Crystal, Symmetry, Case, Method, Result, expt.
triclinic Ca₃GeSi₂O₉, "P1̄, No. 2", -, "r²SCAN+U, scaled to measurement", Mn²⁺ luminescence energy from r2SCAN+U 1.98 eV, -
ilmenite-type magnesium metagermanate, "R3̄, No. 148", -, a fit to the RPA's screening (on r²SCAN's bands), screening wavenumber 1.47 Å⁻¹, -
Y4InTe3, Cmmm, (201) surface, DFT-r2SCAN, workfunction 3.39 eV, -
rhombohedral boron trioxide (B₂O₃), "R3̄c, No. 167", -, DFT-r2SCAN, formation energy per atom -2.52 eV per atom, B2O3 (phase not stated): formation enthalpy -1263.6 kJ/mol (298 K)
tetragonal MgCu₂GeSe₄, "I4̄, No. 82", -, DFT-HSE06, mean atomic volume 22.9 Å3/atom, -
triclinic MoSn₈Al₁₅O₃₂, "P1, No. 1", -, DFT-r2SCAN, density 4.06 g/cm^3; energy relative to the most stable decomposition products 136 meV atom⁻¹; cohesive energy 5.72 eV per atom, -
PdSi7O16, C2, -, DFT-HSE06, calculated direct band gap 1.79 eV, -
orthorhombic Cd₄OS₃, "Pmn2₁, No. 31", -, DFT-r2SCAN, electronic contribution to the dielectric constant from r2SCAN 5.54, -
orthorhombic PtLa₃Si₃, "Imm2, No. 44", -, r²SCAN+rVV10, formation energy per atom -0.93 eV per atom, -
MoCoB, Pnma, -, DFT-r2SCAN, r2SCAN-calculated adsorption energy E_ads for H₂O -0.97 eV; r2SCAN-calculated adsorption energy E_ads for NH₃ -1.35 eV; r²SCAN relative adsorption energy ΔΔE_ads(H₂O − NH₃) 0.387 eV, -
ScIn3S6, I41/amd, -, G0W0@r²SCAN (with r²SCAN's spin-orbit coupling added), calculated difference between the direct and fundamental band gaps (G0W0+SOC) 0.09 eV, -
tetragonal ScBa₂LiO₄, "P4/mmm, No. 123", -, DFT-r2SCAN, density 4.77 g/cm^3; energy relative to the most stable decomposition products 81 meV atom⁻¹; cohesive energy 5.55 eV per atom, -
orthorhombic GaV₃C, "Cmcm, No. 63", single copper impurity atom, DFT-r2SCAN, Cu solution enthalpy 0.52 eV; enthalpy of solution of Cu at saturation 0.52 eV; misfit volume of Cu -1.5 Å³; enthalpy of solution at saturation relative to that from the pure element 0.00 eV, -
triclinic NaRbSe₂O₇, "P1̄, No. 2", -, "G0W0@r²SCAN, before the exciton", calculated G0W0 band gap without excitonic effects 7.08 eV, -
orthorhombic GeSi₃O₅, "Cmc2₁, No. 36", -, DFT-HSE06, net magnetization 0.00 μB/atom, -
orthorhombic GaLa₃Se₂, "Fddd, No. 70", -, r²SCAN+rVV10, shear modulus 32 GPa; E-modulus 82 GPa, -